Simulation summary

* Nb2TiMo [Fm-3m, #225], lattice fixed to that of Nb2WMo: optB88-vdW density of states within about 0.2 eV of the Fermi level 1.472 states/eV per atom, mean Fermi velocity 4.415 10⁵ m/s
* AlB2-type TiB2 [P6/mmm]: WC density of states within about 0.4 eV of the Fermi level 0.140 states/eV per atom